{"formula": "Zr3Au3Cu2", "sg": "P-62m", "xc": "HSE06", "remark": "doubtful: it includes the strain energy of another functional's geometry", "heat of formation [eV atom⁻¹]": -0.4}